DFT results

Crystal	Symmetry	System	Functional	Remark	Result
LaO3	Cmcm, No. 63	-	PET-MAD-S 1.6 (machine-learned potential)	-	cell volume per atom 13.4 A^3/atom
L10 CoPt	P4/mmm	In substituting for Pt, 1 in 16	PBEsol	-	density of states N(E) averaged over approximately EF ± 0.4 eV 1.184 states/eV per atom; spin polarization near the Fermi level -57.19 %; total magnetization of the cell 34.27 Bohr magnetons; maximum site-projected spin moment 1.848 Bohr magnetons
chalcopyrite copper gallium diselenide	-	arsenic substitutional on gallium (As_{Ga}), 1 in 8	HSE06	doubtful: it includes the strain energy of another functional's geometry	substitution energy E_sub 2.73 eV
AuSnBi(11-20) surface	P3m1, No. 156	6.3 Å film	PET-OMat-S (machine-learned potential)	-	specific surface energy 0.42 J/m²
TiNbCo6	P-6m2, No. 187	neutral antisite niobium on the cobalt sublattice (Nb_{Co}) (site 1 of 2), 24-atom cell	r2SCAN	doubtful: the average over energy may be far from the value at the Fermi level itself, and can even change the other way	density of states N(E) averaged over approximately EF ± 0.4 eV 0.929 states/eV per atom
ZrPdIn2	P4/mmm, No. 123	tin substitutional on indium (Sn_{In}), 1 in 16	GAM	-	density of states N(E) averaged over approximately EF ± 0.4 eV 0.453 states/eV per atom
In2AgAuAs4	P-1	-	MS-B86bl	-	density of states N(E) averaged over approximately EF ± 0.4 eV 0.264 states/eV per atom; energy relative to the composition-weighted average of InAuAs2 and InAgAs2 in their C2/m forms -1.570 meV/atom
Y2Mo2Ge2C(100) surface	C2/m, No. 12	13.7 Å film	HSE06	-	calculated electronic band gap 0.00 eV
CaAlSiN3	P21	-	PBEsol	-	min. optical phonon freq. at Γ (imag. as negative) 178.0 cm-1
Mg2CdZnO4	I-42m, No. 121	copper substitutional on cadmium (Cu_{Cd}), 1 in 8	HSE06	-	calculated energy separation between the highest filled and lowest empty states 2.875 eV; total magnetization of the cell 1 Bohr magnetons; maximum site-projected spin moment 0.783 Bohr magnetons
ordered Mg0.5Cd0.5Zr3	Cmmm, No. 65	-	OFR2	-	ΔHf -0.03 eV atom⁻¹
Co2Ga2Ge	P-3m1	(10-10) surface, 3.4 Å film	MACE-MPA-0 (machine-learned potential)	-	specific surface energy 1.60 J/m²
Pd3AuSn(001) surface	C2/c, No. 15	6.9 Å film	r²SCAN+SOC	doubtful: it includes the strain energy of another functional's geometry	specific surface energy 1.12 J/m²
TiMoGe4	C2/m, No. 12	-	optB88-vdW	-	density of states N(E) averaged over approximately EF ± 0.4 eV 0.401 states/eV per atom
BaCuSn(100) surface	P4/nmm, No. 129	9.4 Å film	LDA	doubtful	density of states N(E) averaged over approximately EF ± 0.2 eV 0.688 states/eV per atom
NiPt	-	(001) film, about 8 Å thick, with Co for the outermost Ni	r2SCAN	-	calculated electronic band gap 0.00 eV